Calculated properties

Within r2SCAN with a full core hole, an O atom (neighbours Ga at 1.79 Å (which has 4 O), Zn at 1.90 Å (4 O), In at 2.06 Å (6 O)) in In-Ga-Zn oxide (amorphous, 4:1:1 metal atomic ratio) (defect-free, quenched sample 1, 1 eV broadening, energy scale calibrated to ZnO's measured peak) (remark: such values missed their lab check; a learned potential made the glass) is found to have an onset of the O K-edge absorption (where the cross-section reaches 0.25 Mb) of 532.49 eV, a centroid of the O K-edge absorption (over 528 to 548 eV) of 538.79 eV, a peak energy of the O K-edge absorption (1st of 3 peaks) of 534.3 eV, a peak energy of the O K-edge absorption (2nd of 3 peaks) of 539.0 eV and a peak energy of the O K-edge absorption (3rd of 3 peaks) of 543.5 eV. Within r2SCAN with a full core hole, an O atom (neighbours Zn at 2.03 Å (which has 4 O), In at 2.09 Å (5 O), In at 2.19 Å (6 O), In at 2.27 Å (6 O)) in amorphous In-Zn oxide (In:Zn = 1:1) (defect-free, quenched sample 1, 1 eV broadening, energy scale calibrated to ZnO's measured peak) (remark: such values missed their lab check; a learned potential made the glass) is found to have an onset of the O K-edge absorption (where the cross-section reaches 0.25 Mb) of 531.67 eV, a centroid of the O K-edge absorption (over 528 to 548 eV) of 538.23 eV, a peak energy of the O K-edge absorption (1st of 3 peaks) of 533.7 eV, a peak energy of the O K-edge absorption (2nd of 3 peaks) of 536.2 eV and a peak energy of the O K-edge absorption (3rd of 3 peaks) of 538.5 eV. An O atom (neighbours Zn at 1.92 Å (which has 5 O), Zn at 1.98 Å (5 O), Zn at 2.01 Å (4 O), In at 2.19 Å (5 O)) in In-Ga-Zn oxide (amorphous, 1:1:2 metal atomic ratio) (defect-free, quenched sample 3, 1 eV broadening, energy scale calibrated to ZnO's measured peak) was studied in r2SCAN with half a core hole (remark: such values missed their lab check; a learned potential made the glass), where its onset of the O K-edge absorption (where the cross-section reaches 0.25 Mb) equals 531.83 eV, its centroid of the O K-edge absorption (over 528 to 548 eV) equals 539.08 eV, its peak energy of the O K-edge absorption (1st of 4 peaks) equals 535.1 eV, its peak energy of the O K-edge absorption (2nd of 4 peaks) equals 537.2 eV, its peak energy of the O K-edge absorption (3rd of 4 peaks) equals 539.7 eV and its peak energy of the O K-edge absorption (4th of 4 peaks) equals 541.4 eV. An O atom (neighbours Ga at 1.83 Å (which has 4 O), In at 2.10 Å (5 O), In at 2.30 Å (5 O)) in melt-quenched amorphous InGaZnO$_{4}$ (quench rate 270 K/ps) (defect-free, quenched sample 3, 1 eV broadening, energy scale calibrated to ZnO's measured peak) was studied in r2SCAN with half a core hole (remark: such values missed their lab check; a learned potential made the glass), where its onset of the O K-edge absorption (where the cross-section reaches 0.25 Mb) equals 531.32 eV, its centroid of the O K-edge absorption (over 528 to 548 eV) equals 538.46 eV, its peak energy of the O K-edge absorption (1st of 3 peaks) equals 533.2 eV, its peak energy of the O K-edge absorption (2nd of 3 peaks) equals 535.9 eV and its peak energy of the O K-edge absorption (3rd of 3 peaks) equals 538.8 eV. Within LAK with a full core hole on r2SCAN geometries, an O atom (neighbours Zn at 2.03 Å (which has 4 O), Zn at 2.03 Å (4 O), In at 2.13 Å (6 O), In at 2.25 Å (6 O)) in In-Ga-Zn oxide (amorphous, 2:1:1 metal atomic ratio) (defect-free, quenched sample 4, 1 eV broadening, energy scale calibrated to ZnO's measured peak) (remark: such values missed their lab check; a learned potential made the glass) is found to have an onset of the O K-edge absorption (where the cross-section reaches 0.25 Mb) of 531.79 eV, a centroid of the O K-edge absorption (over 528 to 548 eV) of 538.13 eV, a peak energy of the O K-edge absorption (1st of 4 peaks) of 533.4 eV, a peak energy of the O K-edge absorption (2nd of 4 peaks) of 535.3 eV, a peak energy of the O K-edge absorption (3rd of 4 peaks) of 537.4 eV and a peak energy of the O K-edge absorption (4th of 4 peaks) of 547.0 eV. Within r2SCAN with half a core hole, an O atom (neighbours In at 2.04 Å (which has 5 O), In at 2.08 Å (6 O), In at 2.09 Å (5 O)) in In-Ga-Zn oxide (amorphous, 10:1:1 metal atomic ratio) (defect-free, quenched sample 4, 1 eV broadening, energy scale calibrated to ZnO's measured peak) (remark: such values missed their lab check; a learned potential made the glass) is found to have an onset of the O K-edge absorption (where the cross-section reaches 0.25 Mb) of 531.23 eV, a centroid of the O K-edge absorption (over 528 to 548 eV) of 538.82 eV, a peak energy of the O K-edge absorption (1st of 3 peaks) of 533.2 eV, a peak energy of the O K-edge absorption (2nd of 3 peaks) of 538.3 eV and a peak energy of the O K-edge absorption (3rd of 3 peaks) of 540.7 eV. Within r2SCAN with a full core hole, an O atom (neighbours Ga at 1.88 Å (which has 4 O), In at 2.08 Å (4 O), In at 2.15 Å (6 O), In at 2.40 Å (6 O)) in In-Ga-Zn oxide (amorphous, 2:2:1 metal atomic ratio) (defect-free, quenched sample 3, 1 eV broadening, energy scale calibrated to ZnO's measured peak) (remark: such values missed their lab check; a learned potential made the glass) is found to have an onset of the O K-edge absorption (where the cross-section reaches 0.25 Mb) of 532.01 eV, a centroid of the O K-edge absorption (over 528 to 548 eV) of 538.64 eV, a peak energy of the O K-edge absorption (1st of 3 peaks) of 533.2 eV, a peak energy of the O K-edge absorption (2nd of 3 peaks) of 538.4 eV and a peak energy of the O K-edge absorption (3rd of 3 peaks) of 541.1 eV. Within r2SCAN with a full core hole, an O atom (neighbours Ga at 1.87 Å (which has 4 O), In at 2.11 Å (5 O), In at 2.22 Å (6 O), In at 2.58 Å (4 O); 2.07 Å from the defect) at an O vacancy (charge 0; the missing O was bonded to 3 In and 1 Ga; nearest metals In at 1.3 Å, Ga at 2.0 Å, In at 2.4 Å, In at 2.5 Å and Zn at 3.1 Å) in In-Ga-Zn oxide (amorphous, 1:2:1 metal atomic ratio) (1 eV broadening, energy scale calibrated to ZnO's measured peak) (remark: such values missed their lab check; a learned potential made the glass) is found to have an onset of the O K-edge absorption (where the cross-section reaches 0.25 Mb) of 531.79 eV, a centroid of the O K-edge absorption (over 528 to 548 eV) of 538.40 eV, a peak energy of the O K-edge absorption (1st of 3 peaks) of 533.4 eV, a peak energy of the O K-edge absorption (2nd of 3 peaks) of 537.4 eV and a peak energy of the O K-edge absorption (3rd of 3 peaks) of 540.0 eV. An O atom (neighbours Zn at 1.93 Å (which has 4 O), Zn at 1.95 Å (4 O), Zn at 2.02 Å (4 O), Zn at 2.07 Å (4 O)) in In-Ga-Zn oxide (amorphous, 1:1:4 metal atomic ratio) (defect-free, quenched sample 2, rearranged to a lower form, 1 eV broadening, energy scale calibrated to ZnO's measured peak) was studied in LAK with a full core hole on r2SCAN geometries (remark: such values missed their lab check; a learned potential made the glass), where its onset of the O K-edge absorption (where the cross-section reaches 0.25 Mb) equals 532.19 eV, its centroid of the O K-edge absorption (over 528 to 548 eV) equals 538.62 eV, its peak energy of the O K-edge absorption (1st of 3 peaks) equals 533.8 eV, its peak energy of the O K-edge absorption (2nd of 3 peaks) equals 536.4 eV and its peak energy of the O K-edge absorption (3rd of 3 peaks) equals 542.2 eV. An O atom (neighbours Zn at 1.98 Å (which has 4 O), In at 2.10 Å (6 O), In at 2.15 Å (6 O), In at 2.28 Å (6 O)) in In-Ga-Zn oxide (amorphous, 5:1:6 metal atomic ratio) (defect-free, quenched sample 3, 1 eV broadening, energy scale calibrated to ZnO's measured peak) was studied in r2SCAN with half a core hole (remark: such values missed their lab check; a learned potential made the glass), where its onset of the O K-edge absorption (where the cross-section reaches 0.25 Mb) equals 531.43 eV, its centroid of the O K-edge absorption (over 528 to 548 eV) equals 538.55 eV, its peak energy of the O K-edge absorption (1st of 4 peaks) equals 534.2 eV, its peak energy of the O K-edge absorption (2nd of 4 peaks) equals 537.4 eV, its peak energy of the O K-edge absorption (3rd of 4 peaks) equals 540.4 eV and its peak energy of the O K-edge absorption (4th of 4 peaks) equals 544.2 eV. An O atom (neighbours Ga at 1.86 Å (which has 4 O), Zn at 1.90 Å (4 O), Zn at 1.94 Å (4 O)) in In-Ga-Zn oxide (amorphous, 5:1:3 metal atomic ratio) (defect-free, quenched sample 2, 1 eV broadening, energy scale calibrated to ZnO's measured peak) was studied in LAK with a full core hole on r2SCAN geometries (remark: such values missed their lab check; a learned potential made the glass), where its onset of the O K-edge absorption (where the cross-section reaches 0.25 Mb) equals 531.98 eV, its centroid of the O K-edge absorption (over 528 to 548 eV) equals 538.49 eV, its peak energy of the O K-edge absorption (1st of 3 peaks) equals 534.1 eV, its peak energy of the O K-edge absorption (2nd of 3 peaks) equals 536.6 eV and its peak energy of the O K-edge absorption (3rd of 3 peaks) equals 544.6 eV. An O atom (neighbours Ga at 1.83 Å (which has 5 O), In at 2.08 Å (5 O), In at 2.11 Å (6 O)) in In-Ga-Zn oxide (amorphous, 3:1:2 metal atomic ratio) (defect-free, quenched sample 2, 1 eV broadening, energy scale calibrated to ZnO's measured peak) was studied in r2SCAN with a full core hole (remark: such values missed their lab check; a learned potential made the glass), where its onset of the O K-edge absorption (where the cross-section reaches 0.25 Mb) equals 532.25 eV, its centroid of the O K-edge absorption (over 528 to 548 eV) equals 538.96 eV, its peak energy of the O K-edge absorption (1st of 4 peaks) equals 534.1 eV, its peak energy of the O K-edge absorption (2nd of 4 peaks) equals 536.3 eV, its peak energy of the O K-edge absorption (3rd of 4 peaks) equals 540.7 eV and its peak energy of the O K-edge absorption (4th of 4 peaks) equals 545.0 eV. An O atom (neighbours Ga at 1.92 Å (which has 5 O), Ga at 1.95 Å (5 O), In at 2.11 Å (5 O)) in a-In-Ga-O (cation ratio In:Ga = 3:1) (defect-free, quenched sample 1, 1 eV broadening, energy scale calibrated to ZnO's measured peak) was studied in r2SCAN with half a core hole (remark: such values missed their lab check; a learned potential made the glass), where its onset of the O K-edge absorption (where the cross-section reaches 0.25 Mb) equals 531.52 eV, its centroid of the O K-edge absorption (over 528 to 548 eV) equals 539.15 eV, its peak energy of the O K-edge absorption (1st of 3 peaks) equals 534.5 eV, its peak energy of the O K-edge absorption (2nd of 3 peaks) equals 537.4 eV and its peak energy of the O K-edge absorption (3rd of 3 peaks) equals 540.4 eV. An O atom (neighbours Zn at 1.93 Å (which has 5 O), Zn at 1.95 Å (4 O), Zn at 1.97 Å (4 O)) in In-Ga-Zn oxide (amorphous, 2:1:2 metal atomic ratio) (defect-free, quenched sample 4, 1 eV broadening, energy scale calibrated to ZnO's measured peak) was studied in r2SCAN with a full core hole (remark: such values missed their lab check; a learned potential made the glass), where its onset of the O K-edge absorption (where the cross-section reaches 0.25 Mb) equals 531.71 eV, its centroid of the O K-edge absorption (over 528 to 548 eV) equals 537.98 eV, its peak energy of the O K-edge absorption (1st of 2 peaks) equals 534.7 eV and its peak energy of the O K-edge absorption (2nd of 2 peaks) equals 544.9 eV. An O atom (neighbours Ga at 1.84 Å (which has 4 O), Ga at 1.86 Å (4 O), Ga at 1.91 Å (5 O)) in Ga$_{2}$O$_{3}$ in the amorphous phase (defect-free, quenched sample 1, 1 eV broadening, energy scale calibrated to ZnO's measured peak) was studied in r2SCAN with a full core hole (remark: such values missed their lab check; a learned potential made the glass), where its onset of the O K-edge absorption (where the cross-section reaches 0.25 Mb) equals 532.96 eV, its centroid of the O K-edge absorption (over 528 to 548 eV) equals 538.85 eV, its peak energy of the O K-edge absorption (1st of 2 peaks) equals 535.5 eV and its peak energy of the O K-edge absorption (2nd of 2 peaks) equals 539.2 eV. An O atom (neighbours Zn at 2.00 Å (which has 4 O), Zn at 2.04 Å (4 O), Zn at 2.05 Å (4 O), In at 2.11 Å (4 O)) in amorphous In-Ga-Zn oxide (In:Ga:Zn = 4:2:3) (defect-free, quenched sample 4, 1 eV broadening, energy scale calibrated to ZnO's measured peak) was studied in r2SCAN with half a core hole (remark: such values missed their lab check; a learned potential made the glass), where its onset of the O K-edge absorption (where the cross-section reaches 0.25 Mb) equals 531.37 eV, its centroid of the O K-edge absorption (over 528 to 548 eV) equals 538.51 eV, its peak energy of the O K-edge absorption (1st of 2 peaks) equals 532.6 eV and its peak energy of the O K-edge absorption (2nd of 2 peaks) equals 537.9 eV. Within r2SCAN with a full core hole, an O atom (of a hydroxyl; neighbours In at 2.27 Å (which has 6 O), In at 2.33 Å (6 O); H at 0.978 Å; 0.98 Å from the defect) at interstitial H (charge +1; as a hydroxyl; nearest metals In at 2.6 Å, In at 2.8 Å, In at 2.9 Å, In at 3.2 Å and In at 3.3 Å) in In$_{2}$O$_{3}$ in the amorphous phase (1 eV broadening, energy scale calibrated to ZnO's measured peak) (remark: such values missed their lab check; a learned potential made the glass) is found to have an onset of the O K-edge absorption (where the cross-section reaches 0.25 Mb) of 532.96 eV, a centroid of the O K-edge absorption (over 528 to 548 eV) of 538.42 eV, a peak energy of the O K-edge absorption (1st of 2 peaks) of 535.6 eV and a peak energy of the O K-edge absorption (2nd of 2 peaks) of 538.9 eV.